DFT results

V substituting for Nb (16-fold site) in Nb in P63/mmc (1 in 36) was studied in HISS, where its near-Fermi-level density of states (DOS, window half-width ≈ 0.4 eV) equals 0.553 states/eV per atom.
The (100) surface plane of tetragonal Ru2CoAl3 in P4/nmm, #129 (d_slab = 8.3 Å) was studied in HSE06 hybrid DFT, where its calculated energy gap equals 0.00 eV.
The (001) surface plane of orthorhombic ZrCoGe in Pnma, #62 (d_slab = 10.7 Å) was studied in r2SCAN+rVV10, where its calculated energy gap equals 0.00 eV.
A neutral native lanthanum interstitial (La_i) in monoclinic La6GeBi2Te3 in C2/m, #12 (36-site supercell) was studied in DFT (PBEsol), where its near-Fermi-level density of states (DOS, window half-width ≈ 0.4 eV) equals 0.489 states/eV per atom.